First-principles data

We ran rev-vdW-DF2 on the band of the C-H stretch of CH3 bonded to N (mixed with the antisymmetric C-H stretch of CH3 bonded to N; the higher in wavenumber of 2 such; one mode per cell) at the reacting site after the step La-O-H* + Hf(NMe2)4 → La-O-Hf(NMe2)3* + HNMe2 (earlier: LaCp3 binds at O-H and loses Cp as CpH, then H2O replaces the grafted group's Cp with OH, releasing CpH (twice)) on alpha-cristobalite SiO₂ (101) surface carrying 4.9 × 10¹⁴ single silanols/cm² (1.6 nm² cell) (remark: other bonds also changed, which the equation doesn't show; the product may have lower forms) and found that its average interatomic distance in the bonds that stretch is 1.110 Å.
When the reaction Ti-O + CH3OH → Ti-OCH3 + H-O of one molecule with one Ti-O bond in amorphous phase of TiO₂ (at one 1.96 Å bond picked as typical, with the attacked Ti bonded to 6 O, and the leaving O to 3 Ti at angles of 99° and 102° to the bond, in the product) is calculated with r2SCAN+rVV10 (remark: a learned potential made the glass; other bonds change too; the attacked bond doesn't fully break), the distance of the departing oxygen atom from the attacked titanium atom is 2.26 Å, the distance between the attacked Ti and the O of the molecule is 2.08 Å, the distance d(O–H) between the molecule's O and the H being transferred is 3.52 Å and the r(leaving O···transferred H) is 1.01 Å.